At the r2SCAN level, a tin-for-hafnium substitution (next to 2 S and 4 Se) in a sheet of ordered Hf₀.₄Zr₀.₆S₁.₄Se₀.₆ (site fraction 1/4) shows an electron affinity of 5.54 eV.